Computed values

With SCAN, we obtain for Cs<sub>2</sub>NaTaTe<sub>4</sub> (space group #121) a mean electron mass of 0.70 electron masses.
With DFT (PBEsol), we obtain for ordered Al<sub>0.6</sub>Ga<sub>0.4</sub>P<sub>0.2</sub>As<sub>0.8</sub> (space group #44) (remark: doubtful) a mean electron mass of 0.35 electron masses.
Calculations on KAcPH (space group P4/nmm) with DFT (PBEsol) yield a mean electron mass of 0.79 electron masses.
Calculations on ordered InP<sub>0.25</sub>As<sub>0.5</sub>Sb<sub>0.25</sub> (space group #111) with HSE06 hybrid DFT (remark: doubtful: the gap is so narrow that the bands may be inverted) yield a mean electron mass of 0.02 electron masses.
With r2SCAN meta-GGA, we obtain for KLi<sub>2</sub>Bi (space group #166) a mean electron mass of 0.15 electron masses.
With DFT (PBEsol), we obtain for MgZn<sub>2</sub>Se<sub>3</sub> (space group #8) a mean electron mass of 0.12 electron masses.
With DFT-LDA, we obtain for Rb2InGaH4 (space group Amm2) a mean electron mass of 0.12 electron masses.
Calculations on NaAg<sub>3</sub>ZrSe<sub>4</sub> (space group #215) with r2SCAN+D3(BJ)-ATM yield a mean electron mass of 0.30 electron masses.
Calculations on ordered W<sub>0.25</sub>Mo<sub>0.75</sub>Te<sub>2</sub> (space group #44) with SOGGA (remark: doubtful) yield a mean electron mass of 0.49 electron masses.
Calculations on Li2TlCl3 (space group Immm) with DFT (PBEsol) yield a mean electron mass of 0.55 electron masses.
With PBEsol+D3(BJ), we obtain for KRbSe (space group #216) a mean electron mass of 0.32 electron masses.
Calculations on NaRhSSe (space group #160) with r2SCAN meta-GGA yield a mean electron mass of 0.33 electron masses.
With HSE06+D3(BJ), we obtain for AgHSe (space group Aem2) (remark: doubtful: it relaxed to a cell whose proportions differ from the given one's by over 8%) a mean electron mass of 0.32 electron masses.
Calculations on NaCuHgGeSSe<sub>3</sub> (space group #1) with HSE06 hybrid DFT yield a mean electron mass of 0.13 electron masses.
With DFT-LDA, we obtain for ordered Al<sub>0.5</sub>Ga<sub>0.5</sub>P<sub>0.5</sub>Sb<sub>0.5</sub> (space group #9) (remark: doubtful) a mean electron mass of 0.30 electron masses.
With r2SCAN meta-GGA, we obtain for YScIn<sub>2</sub>N<sub>4</sub> (space group #166) (remark: doubtful) a mean electron mass of 0.22 electron masses.
Calculations on AgMnAlTe<sub>3</sub> (space group #8) with PBEsol+U (remark: not the ground state) yield a mean electron mass of 0.10 electron masses.
Calculations on Cs2LiAgThO4 (space group Cm) with mTASK yield a mean electron mass of 1.25 electron masses.
Calculations on Cs<sub>2</sub>TeCl<sub>4</sub>Br<sub>2</sub> (space group #139) with r2SCAN+D3(BJ)-ATM yield a mean electron mass of 0.55 electron masses.
With r2SCAN meta-GGA, we obtain for SrTeF<sub>6</sub> (space group #225) a mean electron mass of 1.16 electron masses.
With DFT (PBEsol), we obtain for ordered Ge<sub>0.25</sub>Si<sub>0.75</sub> (space group #115) (remark: doubtful: the gap is so narrow that the bands may be inverted) a mean electron mass of 0.29 electron masses.
Calculations on ordered Hg<sub>0.25</sub>Zn<sub>0.75</sub>S<sub>0.5</sub>Se<sub>0.5</sub> (space group #38) with WC yield a mean electron mass of 0.07 electron masses.
With TASK, we obtain for Mg<sub>3</sub>BeP<sub>2</sub>O (space group #123) a mean electron mass of 0.40 electron masses.
With r2SCAN meta-GGA, we obtain for Na<sub>3</sub>Ag<sub>2</sub>F<sub>4</sub>Br (space group #8) a mean electron mass of 0.48 electron masses.
With HSE06 hybrid DFT, we obtain for BaAg2F8 (space group I422) a mean electron mass of 3.68 electron masses.
With r2SCAN meta-GGA, we obtain for BAl<sub>6</sub>P<sub>6</sub>As (space group #160) a mean electron mass of 0.21 electron masses.
With r2SCAN meta-GGA, we obtain for BeMgSi<sub>2</sub>P<sub>4</sub> (space group #82) a mean electron mass of 0.38 electron masses.
Calculations on Bi<sub>3</sub>SbSe<sub>2</sub>Te<sub>4</sub> (space group #160) with rVV10 (remark: doubtful: the gap is so narrow that the bands may be inverted) yield a mean electron mass of 0.10 electron masses.
Calculations on ordered Sr<sub>0.75</sub>Ca<sub>0.25</sub>O (space group #65) with MS-PBEl (remark: doubtful) yield a mean electron mass of 0.55 electron masses.
With r2SCAN+D3(BJ), we obtain for diindium pentatelluride (space group #12) a mean electron mass of 0.31 electron masses.
Calculations on BaPb2I6 (space group R-3m) with TASK yield a mean electron mass of 0.50 electron masses.
Calculations on H<sub>2</sub>HgF<sub>4</sub> (space group #12) with optB88-vdW yield a mean electron mass of 0.50 electron masses.